Simulation summary

With PBE+D3(BJ), we obtain for HfW₂S₄Se₂ (space group Cm) a crystal density of 7.924 g/cm3, a mean nearest-neighbour distance of 2.472 Å, an a-axis lattice constant of 12.46 Å, a b of 3.297 Å, a unit cell dimension c of 9.744 Å and a lattice angle β of the conventional cell of 119.4 degrees.
Calculations on SbI3Cl8 (space group P-1) (-0.5% uniaxial strain along [100]) with PBE+D3(BJ) (remark: doubtful) yield a static dielectric constant of 7.3.
With GGA-PBE, we obtain for NaKSb₂O₆ (space group R3) a calculated minimum direct band gap of 2.743 eV.
Calculations on ZnCdTe₂ (space group P4̄m2) with mBJ+SOC yield a calculated minimum direct band gap of 1.638 eV.
Calculations on VO₂ (space group Pa3̄) (pressure: 8 GPa) with GGA-PBE yield an a-axis lattice constant of 4.754 Å, a crystal density of 5.127 g/cm3, a mean nearest-neighbour distance of 1.944 Å and a mean distance d_avg of the 6 nearest atoms from the V site of 1.944 Å. In experiments on VO2 (monoclinic, P21/c) at ambient pressure, the density is 4.65 g/cm³ (X-ray density).
Calculations on bcc Mo with WC yield a near-Fermi-level density of states (DOS, window half-width ≈ 0.2 eV) of 0.618 states/eV per atom and a Fermi-surface average of vF of 8.000 10⁵ m/s.
With GGA-PBE, we obtain for CuInO₂ (space group R3̄m) (keeping the LaCuO₂ lattice) (remark: doubtful) a near-Fermi-level density of states (DOS, window half-width ≈ 0.2 eV) of 0.282 states/eV per atom.
With MACE-MPA-0 (machine-learned potential), we obtain for AlCu₆Ir (space group R3̄m) ((0001) biaxial strain, ε = -1%) an E_strain of 2.445 meV/atom and a ⟨σ∥⟩ (tension positive) of -3.120 GPa.
Calculations on Co₃Ti₃Ge₂Si (space group P6̄2m) with r2SCAN meta-GGA yield a near-Fermi-level density of states (DOS, window half-width ≈ 0.2 eV) of 0.637 states/eV per atom, a degree of spin polarisation around EF of 13.61 % and a largest local spin magnetic moment μ_spin of 0.419 Bohr magnetons.
With SevenNet-l3i5 (machine-learned potential), we obtain for siderite (FeCO3) (space group R-3c) (-0.8% biaxial strain in the (0001) plane) an E_strain of 0.933 meV/atom and a ⟨σ∥⟩ (tension positive) of -1.841 GPa.
With GGA-PBE, we obtain for TaNb2N3 (space group Cm) (+3% biaxial strain in the (001) plane, other dimensions held) a mean nearest-neighbour distance of 2.239 Å, a shortest N nearest-neighbour distance of 2.222 Å and a maximum distance from N to its first-shell neighbors of 2.306 Å.
With PBE0, we obtain for SiO₂ (space group Pna2₁) (-2.25% [001] uniaxial strain) a calculated band-gap energy of 8.19 eV. Experimentally, unstrained SiO2 (amorphous, fused silica) has a band gap of 9.0 eV (298 K).
With PBE0@PBE, we obtain for AgRb₂PO₄ (space group P2₁/m) (pressure: 6 GPa) a calculated band-gap energy of 5.12 eV.
Calculations on calcite-type ScBO₃ with GGA-PBEsol (remark: without LO-TO splitting) yield a highest Γ-point phonon frequency of 1216 cm⁻¹.
Calculations on C15 Laves phase BaPd2 (space group Fd-3m) (on the lattice of BaRh2) with GGA-PBE yield a bulk modulus B0 of 97 GPa.
Calculations on WMoB4 (space group P-3m1) (+2.4% biaxial strain in the (0001) plane, other dimensions held) with GGA-PBEsol yield a mean nearest-neighbour distance of 1.965 Å, a shortest B nearest-neighbour distance of 1.775 Å and a maximum distance from B to its first-shell neighbors of 1.894 Å.